- MgHgSn2P4 (space group I-4), +1.6% uniaxial strain along [001]: r²SCAN mean atomic volume 25.3 Å^3/atom
- orthorhombic RbHS (space group Cmcm): PBEsol static ε_r 6.4
- tetragonal Co2EuP2 (space group I4/mmm): PBEsol electronic density of states near the Fermi level (within about 0.2 eV) 1.092 states/eV per atom, electron spin polarization in an energy window around E_F 62.39 %, largest local magnetic moment (spin contribution) 6.523 μ_B
- Cu2CdSnTeS3 (space group Cm): r²SCAN mean atomic volume 23.2 Å^3/atom
- YAgAs (space group P63/mmc), on the lattice of YPdAs: r²SCAN average nearest-neighbor distance ⟨d_NN⟩ 2.693 angstrom, Ag-site bond length averaged over the 3 nearest neighbours 2.487 angstrom
- trigonal TiHf2SiC4 (space group P3m1): HSE06 (remark: doubtful) m_h* (harmonic average over directions) 3.355 m₀
- NiSnO3 (space group R-3), -1.5% uniaxial strain along [11-20]: HSE06 min. optical phonon freq. at Γ (imag. as negative) 150.0 1/cm
- rhombohedral In4MgAs4Se (space group R3m): PBEsol ΔE_f -0.37 eV per atom
- tetragonal GaInSb2 (space group P-4m2), [110], [001] shear strain component = +1.8%: PET-MAD-S 1.6 (machine-learned potential) min. optical phonon freq. at Γ (imag. as negative) 41.25 1/cm
- tetragonal GePb2C2Sn (space group I-4m2): AM05 ΔE_f 1.02 eV per atom
- tetragonal Mo8Ta (space group I4/mmm): MACE-MPA-0 (machine-learned potential) mean atomic volume 16.0 Å^3/atom
- RbBrF2 (space group P63/mmc): BEEF-vdW ΔE_f -1.92 eV per atom
- Li2InGaTe4 (space group I-4): MACE-MPA-0 (machine-learned potential) B_0 26 GPa
- tetragonal Li2CsKS2 (space group P4mm): r²SCAN mean atomic volume 24.5 Å^3/atom
- monoclinic RbK3Ge2As4 (space group Cm), uniaxially strained by +1% along [100]: DD-r2SCANH calculated direct band gap 2.167 eV
- rhombohedral SbAsP6 (space group R3): LDA (remark: doubtful: it includes the strain energy of another functional's geometry) formation energy referenced to the R3 phases of AsP3 and SbP3 9.708 meV per atom